compound	symmetry	case	functional	remark	result
cubic purple plague	Fm-3m, no. 225	bound B–vacancy pair, with the vacancy on the Au site,, B coordinated by 8 Al, vacancy formation energy included, B from B2H6 releasing H2, removed Au referenced to elemental Au	DFT (r2SCAN)	not checked against measurements	dissolution energy neglecting zero-point vibrations 2.15 eV; ZPE-corrected solution energy 1.77 eV
amorphous oxide with a metal composition of In:Ga:Zn = 1:1:2	-	O atom (bonded to 2 In, 1 Ga and 1 Zn at 1.86 to 2.44 Å), defect-free, melt-quenched sample 7	r2SCAN with semicore states	such values missed their lab check; a learned potential made the glass; the sign means little, as η is near 1	C_Q (e²qQ/h) of ¹⁷O 2.68 MHz
the reaction CNH2* → CNH* + H* on Al-terminated D023-ZrAl3(110)	-	-	r2SCAN+rVV10//rev-vdW-DF2	not checked against measurements	surface reaction energy ΔE, each adsorbate in its own cell 0.07 eV
cubic silver	Fm-3m, no. 225	interstitial C diffusion	PBEsol on rescaled r2SCAN geometries	the same calculation in r2SCAN missed its lab check on diffusivities	migration barrier for 3D diffusion without ZPE correction 0.90 eV; 3D diffusion barrier with r2SCAN zero-point correction 0.88 eV
bare β-Si3N4 (10-10) surface	-	surface N atom (bonded to 3 Si; 2.1 Å below the adsorbate-free surface's top heavy atom) beside reacted AlMe3 (split into CH3Al (on N) and 2 × CH3 (on Si)), θ = 0.76 nm⁻²	r2SCAN on r2SCAN+rVV10 geometries	other products may be lower	Bader atomic charge q(N) in the electronic ground state -2.33 e; net Bader charge of the core-ionized nitrogen atom, core-hole charge included -1.75 e
dmap adsorbed on Ni/Si-terminated NiSi(111) precovered with 13.0 Si per nm²	-	1.54 nm² cell, dmap: 1-dimethylamino-2-propoxide	rev-vdW-DF2	the search may have missed a lower arrangement of the layer	minimum adsorbate–surface O–Si distance 1.69 angstrom; minimum adsorbate–surface N–Si distance 2.21 angstrom; C-C bond length of the adsorbed species 1.53 angstrom; r(C–O) within the adsorbate 1.42 angstrom; longest intra-adsorbate C-N bond length 1.50 angstrom
amorphous In-Zn-O with In:Zn = 5:1	-	O atom (neighbours Zn at 1.98 Å (which has 5 O), Zn at 2.02 Å (4 O), In at 2.11 Å (6 O), In at 2.40 Å (6 O)), defect-free, melt-quenched sample 7	r2SCAN ΔSCF	not checked against measurements; a learned potential made the glass	O 1s BE shift vs. mean O BE of the defect-free film -0.16 eV
amorphous Ga-Zn-O with Ga:Zn = 1:2	-	Zn atom (bonded to 5 O at 1.97 to 2.30 Å), defect-free, melt-quenched sample 5	LAK on r2SCAN geometries	such values missed their lab check; a learned potential made the glass	⁶⁷Zn C_Q -15.7 MHz
amorphous InGaZnO4 (cooled at 3 K/ps)	-	Ga atom (bonded to 5 O; to 4 O without the defect; 3.79 Å from the defect) at an O vacancy holding two H (charge +2; as one H on metal and a hydroxyl; the missing O was bonded to 2 In and 2 Zn; nearest metals In at 2.1 Å, In at 2.1 Å, Zn at 2.2 Å, Zn at 2.5 Å and Ga at 3.4 Å)	LAK on r2SCAN geometries	such values missed their lab check; a learned potential made the glass	nuclear quadrupole coupling constant C_Q of ⁷¹Ga 26.5 MHz
wet-etch reaction in which H3PO4 in water breaks the Si-Si bond of silicon modeled as a Si(SiH3)F2-SiH3 cluster	-	3 extra explicit H2O, [etchant] = 1 M, associative pathway	r2SCAN-D4/SMD//B3LYP-D4	this method missed its lab check	ΔG of the adduct intermediate with respect to the separate reactants at 25 °C 17.3 kJ/mol
amorphous In-Zn-O with In:Zn = 1:5	-	O atom (bonded to 4 Zn; 3.21 Å from the defect) at an O vacancy (charge 0; the missing O was bonded to 1 In and 3 Zn; nearest metals Zn at 1.7 Å, In at 1.8 Å, Zn at 2.1 Å, Zn at 2.2 Å and Zn at 3.2 Å)	HSE06 on r2SCAN geometries	such values missed their lab check; a learned potential made the glass; includes a lasting rearrangement of the glass	C_Q (e²qQ/h) of ¹⁷O 1.53 MHz
W(110), with half a layer of O in threefold hollows (2×1)	-	surface W atom (bonded to O and 10 W, and to Zn of the adsorbate; 1.2 Å below the adsorbate-free surface's top heavy atom; one of 2 alike) beside the adsorbed product of the step ZnEt2 → ZnEt* + Et*, coverage 0.88 per nm²	r2SCAN on r2SCAN+rVV10 geometries	the product may have lower forms	Bader atomic charge q(W) in the electronic ground state 0.33 e; net Bader charge of the core-ionized tungsten atom, core-hole charge included -0.24 e; spread of the W 4f7/2 initial-state shifts across like atoms (highest minus lowest) 0.09 eV
substitutionally Hf-doped MgZnO2 (Pmc21, 6.25% of Mg sites, 1.3×10²¹ cm⁻³)	-	long-range-ordered alloy, regularly spaced neutral dopants, constrained to the pristine r2SCAN cell, no SO coupling	HSE06 on r2SCAN geometries	this method missed its lab check	band-filling shift of the absorption edge for as many electrons in the rigid bands of the dopant-free host 1.617 eV; m*e,opt of the undoped host in the RBA at matched carrier density 0.575 m_e; unscreened Drude plasma frequency of the pure host with equivalent rigid-band electron doping 2.52 eV
AlH(CH2CHCH2)* dissociation to AlH* + CH2CHCH2* on NiAl(100)-Al	-	-	optB88-vdW//rev-vdW-DF2	the same calculation in rev-vdW-DF2 missed its lab check; no saddle, as the path falls straight to the products	energy barrier of the proposed pathway from the adsorbed reactant 0.09 eV
an intermediate of the gas-phase insertion HfCl4 + SiHCl → Hf(SiHCl2)Cl3	-	singlet, with both the old and the new bonds, off the path	r2SCAN-D4//ωB97X-D3(BJ)	not checked against measurements	ΔH_298 with respect to the isolated reactants -105.6 kJ/mol
Al3Sc	Pm-3m	randomly placed Ru atoms on Al sites, 2.9 per 100 lattice sites, or 4% of the Al sites	LDA on PBEsol geometries	-	N(EF) 0.38 states/(eV atom)
gaseous Pt(C2Me2)(CO)2⁺	-	doublet, cation of: (2-butyne)dicarbonylplatinum	ωB97X-D3(BJ)	-	shortest Pt–C bond length (central atom to ligand) 1.966 angstrom; longest Pt–C distance from the central atom to a ligand 2.038 angstrom; C–Pt–C angle 102 degrees; C-Pt-C2Me2 angle 129 degrees
near-interface O vacancy in SiO2/4H-SiC(1-100)	-	interface 1, depth 2.0 Å into a-SiO2, 2 silicon neighbors	hybrid DFT (HSE06)	one site in one model; one charge is only metastable; a nearby site is lower; a lower state of another sort isn't counted; the carrier is trapped on other atoms nearby; this method missed its lab check; includes rebonding	fixed-geometry -2 → -1 level above the valence-band edge of 4H-SiC 2.68 eV; reorganization energy in the final charge state, q = -2 → -1 1.62 eV; ΔQ (-1/-2) 13.9 amu^½ Å
ordered Hf0.5Zr0.5O2	P21, no. 4	Sr incorporated on the Hf sublattice, chemically ordered alloy	DFT (r2SCAN)	-	shortest Sr–O bond length, q = -1 2.31 angstrom; strontium displacement from the lattice site in the -1 charge state 0.14 angstrom
gaseous Ir(CH3S)F5	-	-	PW6B95-D3(BJ)//ωB97X-D3(BJ)	spin-contaminated; a ground state's spin is unsure; strong spin-orbit coupling is left out	energy of the quartet relative to the doublet -7.2 kJ/mol
Mo(acac)3(ads) → Mo(CH3C(O)CC(CH3)O)(acac)2(ads) + H(ads) on O-precovered Mo(110) (9.1 O/nm²)	-	1.75 nm² cell, acac: acetylacetonate	harmonic transition-state theory on RPBE//rev-vdW-DF2	the barrier may be too high, as the path starts above the reactants' lowest state; may be too fast, as any rise to the separated fragments isn't counted; the reactant is unbound in this method, so this means little	log₁₀ of the forward rate constant kf (s⁻¹) at 200 °C 5.4; log₁₀ of the forward rate constant kf (s⁻¹) at 300 °C 6.8; log₁₀ of the forward rate constant kf (s⁻¹) at 400 °C 7.8
ZnO(0001) (wurtzite, hydroxylated, 5.6 bridging OH/nm²)	-	N atom (in C4H12InN2; bonded to 2 C and In) of the adsorbed product of the step O-H* + In(NMe2)3 → O-In(NMe2)2* + HNMe2, θ = 0.92 nm⁻²	PBEsol ΔSCF on r2SCAN+rVV10 geometries	not checked against measurements; the slab has an unscreened polarization field; the product may have lower forms	core-level N 1s binding-energy shift (relative to N bonded to 2 C and In in gaseous In(NMe2)3) -2.64 eV
substrate-free ZrO2 film with a thickness of 7 cation layers, cut parallel to the (001) plane of the polar Pca21 crystal	-	bare slab, polar direction along c, face labels follow the polarization of the bulk-truncated structure	r2SCAN+rVV10	not checked against measurements; the film left that phase as it relaxed, and what it became depends on the search	mean bond length of oxygen with 4 cation neighbours on the positively polarised face 2.25 angstrom; ⟨q_Bader⟩ of O_4c at the positive polar surface -1.38 e
bare Cu(111)	-	O atom (bonded to C and Si, and to Cu of the surface; one of 2 alike) of intact adsorbed SiMe2(OMe)2, coverage 1.14 per nm²	RPBE ΔSCF on r2SCAN+rVV10 geometries	its lab check passed, but had no case like this; the hole is probably overscreened in this small cell	O 1s core-level binding energy relative to EF (calibrated against one experimental peak) 532.80 eV
gaseous LuH3	-	name: lutetium trihydride	binary-encounter-Bethe (BEB) theory on G0W0 levels//ωB97X-D3(BJ)	not checked against measurements	peak value of the total electron ionisation cross-section Q_ion 6.48 Å²; electron energy at which the ionization cross section peaks 66 eV
[Ce(C2H3O2)2(H2O)6]²⁺(aq)	-	bicapped square antiprismatic, singlet, ligand bound by 4 carboxyl O; ligand, in any protonation state: acetate	ωB97M-V/SMD//B3LYP-D4 with no outer waters	-	lowest Wiberg bond index (WBI) among the Ce–carboxyl O bonds 0.49; highest Wiberg bond index for coordination of the ligand's carboxyl oxygen to cerium 0.51; Ce–Ow Wiberg bond index (min) 0.35; WBI_max(Ce–OH₂) 0.39
monoclinic hafnium oxide	-	N–Ti defect pair (N_i–Ti_Hf), μ_tot(q = 0) = 1 μB, μ_tot(q = -1) = 0 μB	hybrid DFT (HSE06)	one charge is never the lowest (negative U); the host also self-traps holes; such barriers missed their lab check, and real ones can be far lower	classical hole-capture energy barrier from the crossing of the configuration-coordinate curves, initial charge -1 0.27 eV; activation barrier for capture of a hole at charge -1, Marcus model 0.18 eV
wurtzite-type ZnO containing Hf at 4.17% of cation sites and charge-balancing cation vacancies at 4.17% of cation sites	-	cell relaxed to zero stress, single Zn44Hf2O48 SQS, all units switched together via the layered hexagonal phase	r2SCAN+rVV10	not checked against measurements	polarization reversal barrier 71.1 meV per formula unit; ΔE(reversed − initial), same dopant site occupancy 16.5 meV per formula unit; ½ΔP on switching, c-axis component 76.8 μC/cm²
α-alumina	-	Ca incorporated on the Al sublattice, charge 0, spin 1/2, about C1 symmetry, nucleus: Al with 6 O at 1.80 to 2.15 Å, 1.86 Å from the atom with the most spin	r2SCAN on HSE06 geometries	the isotropic part lacks core polarization	²⁷Al isotropic hyperfine coupling constant -18.6 MHz; axial part b of the aluminum-27 hyperfine interaction (A∥ = A_iso + 2b) 0.35 MHz
wurtzite gallium nitride	P63mc, no. 186	Ca–Be defect pair (Ca_Ga–Be_Ga), μ_tot(q = 0) = 0 μB, μ_tot(q = -1) = 1 μB	DD-r2SCAN	-	(0/−1) defect level above the top of the valence band 0.80 eV; (0/−1) defect level below the bottom of the conduction band 2.89 eV
the aqueous cleavage of the Si-Ge bond of Si(GeH3)(OH)2-GeH3 (a cluster model of SiGe) by F⁻	-	1 further explicit water, etchant at 1 mol/L, associative path	PBE0-D3(BJ)/SMD//B3LYP-D4	this method missed its lab check; with so few waters the barrier may be far off; ωB97M-V's barriers for Ge and SiGe are far above those from measured etch rates	Gibbs free energy of activation ΔG‡ at 25 °C for the greatest climb from the reactants or any previously reached minimum 30.2 kJ/mol; log10 of the reaction rate per bond in 1/s from the Eyring equation at 25 °C with 1 M etchant 7.5
gas-phase reaction NbF5(NH3) → NbF5 + NH3	-	-	a collision-limit estimate on CCSD(T)//PBE0-D3(BJ)	not checked against measurements	upper-bound log10 k(p→∞) at 200 °C, with k in s⁻¹ 3.8; upper-bound log10 k(p→∞) at 300 °C, with k in s⁻¹ 6.1; upper-bound log10 k(p→∞) at 400 °C, with k in s⁻¹ 7.6